DFT results

Mg$_2$MnB$_6$ [C2/m, no. 12], (001) face, 18.6 Å thick film by PBE => density of states within about 0.2 eV of the Fermi energy 0.278 states/eV per atom, spin polarization around the Fermi energy 1.86 %